We ran DFT-r2SCAN on Ti4BTe2 [I4/m] and found that its Fermi-level DOS including spin-orbit effects is 0.31 per eV per atom.
We ran DFT-r2SCAN on Fe₂PtCu [Cmmm] and found that its Fermi-level DOS including spin-orbit effects is 0.51 per eV per atom and its spin-orbit-corrected cohesive energy E_coh is 4.69 eV per atom.
We ran DFT-r2SCAN on Ba₃Ga₄Sn₄ [Immm] and found that its Fermi-level DOS including spin-orbit effects is 0.32 per eV per atom.
When NaRuIrP2 [I-4m2] is calculated with DFT-r2SCAN, the Fermi-level DOS including spin-orbit effects is 0.25 per eV per atom and the spin-orbit-corrected cohesive energy E_coh is 4.75 eV per atom.